Simulation summary

When the (110) surface of MnAl4 [I4/m] (4.4 Å film) is calculated with TASK, the net magnetization is 0.72 μB/atom.

We ran PBE0@PBE on Al3PAs2(0 1 0) surface [Imm2] (6.0 Å thin film) and found that its electron affinity χ is 4.52 eV.